First-principles data

## B5N3Sb2 [Imm2]
PET-OMAD-S (machine-learned potential) results
Hill shear modulus: 33.37 GPa
polycrystalline Young's modulus (Hill): 88.04 GPa
Poisson's ratio (Voigt–Reuss–Hill average): 0.319
polycrystalline longitudinal sound velocity: 4.945 km s⁻¹
v_t (polycrystal): 2.548 km s⁻¹
Debye characteristic temperature from elastic data: 382.3 K

## TiNiAg [I4mm, tetragonal]
PBEsol results
stiffness matrix element C13: 116.2 GPa
stiffness matrix element C33: 217.2 GPa
stiffness matrix element C44: 79.13 GPa
Poisson's ratio (Voigt–Reuss–Hill average): 0.335